Q: What does r²SCAN give for Sr2NiH2O2 [I4/mmm]?
A: The density is 5.28 g/cm³, the energy above competing phases is 26 meV/atom and the cohesive energy is 4.37 eV/atom.

Task: estimate the PBE result for H3B7O9 [R3].
Answer: density 0.71 g/cm³, energy above competing phases 32 meV/atom and cohesive energy 5.99 eV/atom

Q: What does r2SCAN+rVV10 give for Na3Ni11Co3O28 [P1]?
A: The density is 4.31 g/cm³, the energy above competing phases is -7 meV/atom and the cohesive energy is 4.55 eV/atom.

Task: estimate the r2SCAN+D4 result for BiAlBr6 [C2/m].
Answer: density 4.19 g/cm³ and energy above competing phases 27 meV/atom

In the lab, LiMnPO4 (lithiophyllite, Pnma) shows a density of 3.542 g/cm³ (X-ray cell).
Task: estimate the r2SCAN+U result for lithium manganese(II) phosphate (LiMnPO4) [Pc].
Answer: density 2.94 g/cm³

Task: estimate the r²SCAN result for Ba2TeCl3 [I4/mmm].
Answer: density 4.01 g/cm³, energy above competing phases 37 meV/atom and cohesive energy 4.24 eV/atom

Q: What does r2SCAN+rVV10 give for Li2Po [Fm-3m]?
A: The density is 4.97 g/cm³, the energy above competing phases is -221 meV/atom and the cohesive energy is 2.88 eV/atom.

When OsO2 (rutile, P42/mnm) is measured, the density is 11.38 g/cm³ (directly measured density).
Q: What does PBEsol give for osmium(IV) oxide (OsO2) [P2_1]?
A: The density is 11.95 g/cm³ and the states at Fermi level is 0.53 per eV per atom.